DFT results

Calculations on ordered TaAs₀.₅P₀.₅ (P6̄m2, #187) with PBEsol (remark: without LO-TO splitting) yield a top zone-centre optical mode of 381 1/cm.